Computed values

At the r2SCAN level, the Fe-Zn compound FeZn in P4/mmm, tetragonal shows a G of 56 GPa and an E-modulus of 147 GPa.

According to r2SCAN, BaSr4O5 in C2/m has a G of 53 GPa and an E-modulus of 133 GPa.

At the r2SCAN+U level, double perovskite Ca2CoTeO6 shows a G of 67 GPa and an E-modulus of 176 GPa.

At the r2SCAN level, B2 ZrZn shows a G of 53 GPa and an E-modulus of 137 GPa.

According to r2SCAN, ordered Ta0.5Nb1.5Se in P4mm, tetragonal has a G of 39 GPa and an E-modulus of 97 GPa.

According to r2SCAN, PuIr3B2 (plutonium iridium boride) in P6/mmm, hexagonal has a G of 145 GPa and an E-modulus of 368 GPa.

At the r2SCAN+rVV10 level, half-Heusler LiInGe shows a G of 42 GPa and an E-modulus of 100 GPa.

At the r2SCAN+rVV10 level, MoNi3 in Pmmn shows a G of 102 GPa and an E-modulus of 270 GPa.

At the r2SCAN level, Mg3Ir5B2 (magnesium iridium boride) in Pbam, orthorhombic shows a G of 90 GPa and an E-modulus of 228 GPa.

According to r2SCAN, Sc16InGe7Se32 in P-43m has a G of 9 GPa and an E-modulus of 26 GPa.

At the r2SCAN level, Rh4ZnAl3 in Pmmm shows a G of 114 GPa and an E-modulus of 290 GPa.

At the r2SCAN level, ZnIn2GeN4 in Pmn21 shows a G of 72.8 GPa and an E-modulus of 189 GPa.

At the r2SCAN level, InTe (indium telluride) in P6_3/mmc, hexagonal shows a G of 10 GPa and an E-modulus of 24 GPa.

According to r2SCAN+rVV10, Rb3Au3Sb2 (rubidium gold antimonide) in R-3m, rhombohedral has a G of 10 GPa and an E-modulus of 25 GPa.

According to r2SCAN+rVV10, ordered Mg0.5Zn0.5Te0.5Se0.5 in R3m, rhombohedral has a G of 20 GPa and an E-modulus of 53 GPa.

At the r2SCAN level, rhombohedral Sb shows a G of 25 GPa and an E-modulus of 59 GPa. Measurements on it find a shear modulus of 20.7 GPa (A7) and a Young's modulus of 80 GPa (293 K).

At the r2SCAN level, Ca3SbBO3 in P6_3/mmc, hexagonal shows a G of 46 GPa and an E-modulus of 112 GPa.

According to r2SCAN, MnPtSb6 (manganese platinum antimonide) in C2/m, monoclinic has a G of 38 GPa and an E-modulus of 91 GPa.

According to r2SCAN, AlZr3N2 (aluminum zirconium nitride) in P6_3/mmc, hexagonal has a G of 123 GPa and an E-modulus of 299 GPa.

At the r2SCAN level, the Li-La-Pt compound Li3LaPt2 in P6/mmm, hexagonal shows a G of 24 GPa and an E-modulus of 65 GPa.

According to r2SCAN, V2RuPt in I4/mmm has a G of 106 GPa and an E-modulus of 277 GPa.

At the r2SCAN+rVV10 level, Bi24TiSb7Te48 in Cm, monoclinic shows a G of 7 GPa and an E-modulus of 20 GPa.

At the r2SCAN+rVV10 level, Na6MgO4 (sodium magnesium oxide) in P6_3mc, hexagonal shows a G of 32 GPa and an E-modulus of 82 GPa.

At the r2SCAN level, Nb4GaC3 (niobium gallium carbide) in P6_3/mmc, hexagonal shows a G of 150 GPa and an E-modulus of 370 GPa.

At the r2SCAN level, monoclinic wolframite-type CuWO4 shows a G of 60 GPa and an E-modulus of 158 GPa.

At the r2SCAN+D4 level, AgHgBr3 (silver mercury bromide) in C2/m, monoclinic shows a G of 3 GPa and an E-modulus of 10 GPa.

At the r2SCAN level, Gd3AlC (gadolinium aluminum carbide) in Pm-3m, cubic shows a G of 58 GPa and an E-modulus of 139 GPa.

According to r2SCAN, SrMnN2 (strontium manganese nitride) in P2_1/c, monoclinic has a G of 28 GPa and an E-modulus of 75 GPa.

At the r2SCAN+rVV10 level, InSn2As (indium tin arsenide) in I-42d, tetragonal shows a G of 23 GPa and an E-modulus of 60 GPa.

At the r2SCAN level, WMoSi4 in P4/mmm shows a G of 203 GPa and an E-modulus of 469 GPa.

According to r2SCAN, YVO4 (yttrium vanadium oxide) in Cmcm, orthorhombic has a G of 36 GPa and an E-modulus of 93 GPa. As measured, YVO4 (I41/amd) has a Young's modulus of 133 GPa.

According to r2SCAN+rVV10, Y2Mg2Os in I4/mmm has a G of 34 GPa and an E-modulus of 86 GPa.